Simulation summary

Compound, Case, Method, Remark, d(Rh–C) at the transition state for the bond being cleaved [Å], "Imaginary frequency of the transition state (magnitude, rigid slab) [cm^-1]", Bader charge on the adsorbate in the transition state (net) [e], ZPE difference between transition state and initial state [eV]
reaction RhCp(CO)2* → RhCp(CO)* + CO* on Rh(211) precovered with 1.7 (Cp) per nm², slab cell with a surface area of 1.78 nm², rev-vdW-DF2, "the layer rearranges into a higher form than its reference, and a lower one may exist; the search may have missed a lower arrangement of the layer", 2.35, 142, -0.48, 0.03